DFT results

r2SCAN predicts that Be3ZnS2Se2 [R3m] (-4.5% biaxial strain in the (0001) plane, other dimensions held) (remark: without LO-TO splitting) has a highest zone-center phonon frequency of 661 cm⁻¹.
optB88-vdW+SOC predicts that PdV [Pm$\bar{3}$m, no. 221] has a density of states within about 0.2 eV of the Fermi level of 1.501 states/eV per atom, a largest spin moment on one atom of 1.789 μB and a largest orbital moment on one atom, in size of 0.006 μB.
r2SCAN gives Sc$_2$Se$_4$Sn [Fd$\bar{3}$m, no. 227] a lowest optical phonon at the zone centre (negative if imaginary) of 62.50 cm⁻¹.
r2SCAN gives Ge3C [R-3m] (remark: without LO-TO splitting) a highest zone-center phonon frequency of 653 cm⁻¹.
r2SCAN gives AlCo$_4$In$_5$Ni$_2$ [I4/mmm, no. 139] (remark: doubtful: the cells may be in different spin or electronic states, so their differences needn't come from the stated change) a volume of 14.3 Å³ per atom.
HSE06 gives GaHfPt$_2$ [P6$_3$/mmc, no. 194] a density of states within about 0.2 eV of the Fermi level of 0.291 states/eV per atom, a shear modulus (Hill average) of 75.63 GPa, a Young's modulus (Hill average) of 201.4 GPa, an elastic constant C11 of 314.4 GPa, an elastic constant C12 of 166.2 GPa and an elastic constant C13 of 124.3 GPa.
PBEsol gives Mo$_2$PSi [P4mm, no. 99] a density of states within about 0.2 eV of the Fermi level of 0.362 states/eV per atom, a mean Fermi velocity of 5.135 10⁵ m/s, a shear modulus (Hill average) of 154.5 GPa, a Young's modulus (Hill average) of 379.0 GPa, an elastic constant C11 of 394.9 GPa and an elastic constant C12 of 149.9 GPa.
PBEsol gives CuNi$_2$PdSc$_4$ [R$\bar{3}$m, no. 166] (+1% biaxial strain in the (10-10) plane) a density of states within about 0.2 eV of the Fermi level of 0.664 states/eV per atom, an energy relative to the unstrained cell of 1.853 meV/atom and a mean in-plane stress, positive in tension of 1.799 GPa.
HSEsol predicts that As$_2$BaCaP$_2$ [P$\bar{1}$, no. 2] has a volume of 24.1 Å³ per atom.
SevenNet-l3i5 (machine-learned potential) gives HfPt4 [I4/m] a volume of 16.3 Å³ per atom.
rigid-ion Morse (force field) predicts that O$_4$SiZn$_2$ [Pbam, no. 55] has a lowest optical phonon at the zone centre (negative if imaginary) of 98.88 cm⁻¹.
PBEsol gives TaWMo2P4 [Pmm2] a density of states within about 0.2 eV of the Fermi level of 0.434 states/eV per atom, a shear modulus (Hill average) of 140.1 GPa, a Young's modulus (Hill average) of 350.9 GPa, a Poisson's ratio (Hill average) of 0.252, a longitudinal speed of sound in a polycrystal of 6.583 km/s and a transverse speed of sound in a polycrystal of 3.791 km/s.